DFT results

Q: What does r2SCAN give for Hf2TaNi9 in P4/mmm?
A: The plasma frequency is 2.10 eV, the rms Fermi velocity is 1.53 ×10⁵ m/s, the resistivity times mean free path is 21.4 ×10⁻¹⁶ Ω m², the lowest plasma frequency is 1.77 eV, the highest plasma frequency is 2.25 eV and the resistivity times mean free path along best axis is 18.8 ×10⁻¹⁶ Ω m².

Q: What does r2SCAN give for Mn3SnC in Pm-3m?
A: The colour CIELAB (L*) is 75, the colour CIELAB (a*) is 1, the colour CIELAB (b*) is 1 and the colour CIELAB (C*) is 2.

Q: What does r2SCAN give for Bi₂O₆TiZn in P4mm, No. 99?
A: The density is 7.74 g/cm³.

Task: estimate the r2SCAN+U result for Cl₈HPu₂ in P1̄, No. 2.
Answer: magnetic moment 0.82 μB per atom